At the PET-OMAD-S (machine-learned potential) level, GaB4As5 (Cm) shows a heat of formation of 0.01 eV per atom.